HSE06 hybrid DFT predicts that the Ge-Li pair (Ge_Ga–Li_Ga) in wurtzite GaN (lowest-energy configuration for each charge state) (remark: not checked against measurements) has a P_min (q = -1, EF at VBM), lowest principal value of the elastic dipole tensor Pij (P > 0 for expansion) of -1.4 eV, an elastic dipole tensor, middle principal component, q = -1, EF at VBM, positive if the defect expands the lattice of -1.1 eV and a most positive principal value of the elastic dipole tensor for charge state -1, Fermi level pinned at the VBM (positive for an expansive defect) of 0.6 eV. r2SCAN meta-GGA gives the Zr-O pair (Zr_La–O_i) in A-type La2O3 (lowest-energy configuration for each charge state) (remark: the supercell may bias an open shell's anisotropy; not checked against measurements) a P_min (q = +2, EF at VBM), lowest principal value of the elastic dipole tensor Pij (P > 0 for expansion) of -3.0 eV, an elastic dipole tensor, middle principal component, q = +2, EF at VBM, positive if the defect expands the lattice of 1.4 eV and a most positive principal value of the elastic dipole tensor for charge state +2, Fermi level pinned at the VBM (positive for an expansive defect) of 8.3 eV. HSE06 hybrid DFT predicts that Ni in an interstitial position in monoclinic HfO2 (space group #14) (lowest-energy configuration for each charge state) (remark: the supercell may bias an open shell's anisotropy; not checked against measurements) has a P_min (q = +1, EF at VBM), lowest principal value of the elastic dipole tensor Pij (P > 0 for expansion) of 2.7 eV, an elastic dipole tensor, middle principal component, q = +1, EF at VBM, positive if the defect expands the lattice of 8.5 eV and a most positive principal value of the elastic dipole tensor for charge state +1, Fermi level pinned at the VBM (positive for an expansive defect) of 11.6 eV. r2SCAN meta-GGA predicts that a Hf-on-Ga substitution in CuAu-type In0.5Ga0.5As (chemically ordered alloy, most stable configuration at every charge state) (remark: not checked against measurements) has a P_min (q = +1, EF at VBM), lowest principal value of the elastic dipole tensor Pij (P > 0 for expansion) of 2.5 eV, an elastic dipole tensor, middle principal component, q = +1, EF at VBM, positive if the defect expands the lattice of 6.5 eV and a most positive principal value of the elastic dipole tensor for charge state +1, Fermi level pinned at the VBM (positive for an expansive defect) of 6.5 eV.